DFT results

[r²SCAN+rVV10] amorphous phase of Y₂Si₂O₇, reaction Y-O + H2O → Y-OH + H-O of one molecule with one Y-O bond, at one 2.31 Å bond picked as typical, with the attacked Y bonded to 7 O, and the leaving O to 1 Si and 2 Y at angles of 87° and 127° to the bond, before the molecule comes (remark: a learned potential made the glass): Bader charge on the attacked Y atom = 2.24 e, q_Bader(leaving O) = -1.56 e